| formula | symmetry | case | theory | remark | result |
|---|---|---|---|---|---|
| Ba2HfOS3 | Immm, #71 | (001)-plane biaxial strain: -1% | revTPSS | - | computed band gap 1.66 eV |
| AgScSe2 | C2/m, #12 | - | GGA-PBEsol | without LO-TO splitting | highest zone-center phonon 258 cm-1 |